Calculated properties

- 4H-silicon carbide, Au_Si center, at the h site of Si, total magnetic moment 3 μ_B for q = 0 and 2 μ_B for q = -1: hybrid DFT (HSE06) (remark: such barriers missed their lab check, and real ones can be far lower) Marcus capture barrier (electron capture at charge 0) 1.69 eV, classical capture barrier from the configuration-coordinate curves (hole capture at charge -1) 1.72 eV, Marcus capture barrier (hole capture at charge -1) 1.55 eV
- monoclinic hafnium oxide, Te_O center, O site type: 4 × Hf at mean 2.20 Å, spin polarization 0 μB at q = +4 and 1 μB at q = +3: DFT (r2SCAN) (remark: it has rearranged away from the named sites; one charge is never the lowest (negative U); an unsure charge correction; such barriers missed their lab check, and real ones can be far lower) Marcus capture barrier (electron capture at charge +4) 0.21 eV
- beta-Si3N4 (P63/m), Ge on Si's site next to a vacancy of N, on the N site with 3 Si neighbours at a mean 1.73 Å, net spin 0 μB at charge +1 and 1 μB at charge 0, in a metastable form at charge +1: DD-r2SCAN (remark: such barriers missed their lab check, and real ones can be far lower) Marcus capture barrier (electron capture at charge +1) 1.67 eV, classical capture barrier from the configuration-coordinate curves (hole capture at charge 0) 1.59 eV, Marcus capture barrier (hole capture at charge 0) 0.91 eV
- c-silicon, (H_i + Pt_Si) complex, M_tot = 1 μ_B at q = 0, M_tot = 0 μ_B at q = -1: DD-r2SCAN (remark: the spin is unsure; other motions may carry the capture; such barriers missed their lab check, and real ones can be far lower) Marcus capture barrier (electron capture at charge 0) 0.18 eV
- alpha-quartz silica, Pt_Si center, M_tot = 2 μ_B at q = 0, M_tot = 1 μ_B at q = -1: HISS (remark: such barriers missed their lab check, and real ones can be far lower) Marcus capture barrier (hole capture at charge -1) 1.69 eV
- wurtzite gallium nitride (P6_3mc, no. 186), Ga_N center, M_tot = 3 μ_B at q = +1, M_tot = 2 μ_B at q = 0: hybrid DFT (HSE06) (remark: such barriers missed their lab check, and real ones can be far lower) Marcus capture barrier (electron capture at charge +1) 0.11 eV, classical capture barrier from the configuration-coordinate curves (hole capture at charge 0) 1.41 eV, Marcus capture barrier (hole capture at charge 0) 1.06 eV